Computed values

CrSnO2 (chromium tin oxide) (P6_3/mmc) was studied in BLYP, where its density of states within about 0.2 eV of the Fermi energy equals 0.119 states/eV per atom, its DOS spin polarization near E_F equals 14.53 % and its max. atomic spin moment m_s equals 2.807 μ_B. YZrIn (P63/mmc) was studied in PET-OMat-S (machine-learned potential), where its ΔE_f equals -0.24 eV per atom. TiSi4TaC6 (P3m1) (-1.2% biaxial strain parallel to (10-10)) was studied in HSE06, where its calculated electronic band gap equals 0.00 eV. Within SevenNet-0 (machine-learned potential), ScAg3As2O8 (C2/m) (pressurized to 2 GPa) (remark: without LO-TO splitting) is found to have a highest-frequency Γ mode without LO–TO splitting of 817 cm-1.